DFT results

HSE06 on r2SCAN geometries predicts that an O atom (bonded to 1 In, 1 Ga and 2 Zn; 2.88 Å from the defect) at interstitial H (charge -1; as H on metal; nearest metals In at 1.7 Å, Zn at 2.5 Å, Ga at 2.7 Å, Ga at 2.7 Å and Ga at 3.6 Å) in a-InGaZnO₄ (cooling rate 3 K/ps) (remark: such values missed their lab check; a learned potential made the glass; usually not the lowest form at this charge; includes a lasting rearrangement of the glass) has a ¹⁷O NMR quadrupolar coupling parameter C_Q of 3.05 MHz.